Hf3ZrCN3 [Pm-3m] (+1.6% biaxial strain in the (110) plane) was studied in DFT (r2SCAN), where its density equals 11.58 g/cm³, its mean distance to the nearest neighbour equals 2.293 Å, its shortest distance from Hf to its first shell of neighbours equals 2.293 Å, its longest distance from Hf to its first shell of neighbours equals 2.321 Å and its strain normal to the (110) plane equals -0.884 %.

NiPdCu8In2 [Immm] was studied in DFT (r2SCAN), where its density equals 9.409 g/cm³, its mean distance to the nearest neighbour equals 2.467 Å, its lattice constant a equals 4.175 Å, its lattice constant b equals 7.244 Å, its lattice constant c equals 10.54 Å and its mean distance from Pd to its 14 nearest neighbours equals 2.713 Å.

Within DFT (r2SCAN), Zn5S4Te [P3m1] is found to have a density of 4.549 g/cm³, a mean distance to the nearest neighbour of 2.360 Å, a lattice constant a of 3.911 Å, a lattice constant c of 32.11 Å and a mean distance from the Zn site to its 4 nearest neighbours of 2.403 Å.

Within DFT (r2SCAN), TiCuZnSn [Pmmm] is found to have a density of 7.721 g/cm³, a mean distance to the nearest neighbour of 2.798 Å, a lattice constant a of 3.903 Å, a lattice constant b of 4.009 Å, a lattice constant c of 4.061 Å and a mean distance from the Sn site to its 12 nearest neighbours of 2.822 Å.

Within hybrid DFT (HSE06), YSc2GaN4 [Pm] is found to have a density of 4.562 g/cm³, a mean distance to the nearest neighbour of 2.053 Å, a lattice constant a of 4.826 Å, a lattice constant b of 3.586 Å, a lattice constant c of 6.405 Å and a β of the conventional cell of 90.11 °.

Within DFT (r2SCAN), WVSi4 [P4/nmm] is found to have a density of 7.387 g/cm³, a mean distance to the nearest neighbour of 2.543 Å, a lattice constant a of 3.169 Å, a lattice constant c of 15.54 Å and a mean distance from the V site to its 10 nearest neighbours of 2.564 Å.

Within DFT (r2SCAN), Ti4GaN2S [P-6m2] is found to have a density of 5.316 g/cm³, a mean distance to the nearest neighbour of 2.228 Å, a lattice constant a of 3.094 Å, a lattice constant c of 12.10 Å and a mean distance from the N site to its 6 nearest neighbours of 2.102 Å.

Within DFT (r2SCAN), Ba2Al7Sn [P-4m2] is found to have a density of 3.932 g/cm³, a mean distance to the nearest neighbour of 2.891 Å, a lattice constant a of 4.688 Å, a lattice constant c of 11.19 Å and a mean distance from the Sn site to its 4 nearest neighbours of 2.784 Å.

Cu2AlGa3O8 [R-3m] was studied in DFT (r2SCAN) (remark: doubtful: the cells may differ in a second way, such as a distortion that only some of them made, so their differences needn't come from the stated change), where its density equals 5.777 g/cm³.

In2GeO [R-3m] was studied in DFT (r2SCAN), where its density equals 6.721 g/cm³, its mean distance to the nearest neighbour equals 2.505 Å, its lattice constant a equals 3.219 Å, its lattice constant c equals 52.56 Å and its mean distance from the Ge site to its 6 nearest neighbours equals 3.116 Å.

Within DFT (r2SCAN), ScZr2Si [I-4m2] is found to have a density of 5.302 g/cm³, a mean distance to the nearest neighbour of 2.937 Å, a lattice constant a of 4.153 Å, a lattice constant c of 9.278 Å and a mean distance from the Si site to its 12 nearest neighbours of 3.054 Å.

Within DFT (r2SCAN), Ru2AgGa4 [I4/mmm] is found to have a density of 8.937 g/cm³, a mean distance to the nearest neighbour of 2.610 Å, a lattice constant a of 6.057 Å, a lattice constant c of 5.966 Å and a mean distance from the Ag site to its 8 nearest neighbours of 2.610 Å.

SrZrP2O8 [C2/m] was studied in DFT (r2SCAN), where its density equals 3.651 g/cm³, its mean distance to the nearest neighbour equals 1.661 Å, its lattice constant a equals 8.327 Å, its lattice constant b equals 5.339 Å, its lattice constant c equals 7.553 Å and its β of the conventional cell equals 92.31 °.

MnCrAlB2 [C2/m] was studied in DFT (PBEsol), where its density equals 5.731 g/cm³, its mean distance to the nearest neighbour equals 1.992 Å, its lattice constant a equals 5.741 Å, its lattice constant b equals 5.771 Å, its lattice constant c equals 5.626 Å and its β of the conventional cell equals 104.8 °.

Within DFT (r2SCAN), ordered Cd0.8Mg0.2S [R3m] is found to have a density of 4.240 g/cm³, a mean distance to the nearest neighbour of 2.515 Å, a lattice constant a of 4.126 Å, a lattice constant c of 50.53 Å and a mean distance from the Mg site to its 4 nearest neighbours of 2.478 Å.

Within DFT (r2SCAN), RhCuAl2 [P63mc] is found to have a density of 6.412 g/cm³, a mean distance to the nearest neighbour of 2.485 Å, a lattice constant a of 4.121 Å, a lattice constant c of 7.761 Å and a mean distance from the Rh site to its 11 nearest neighbours of 2.611 Å.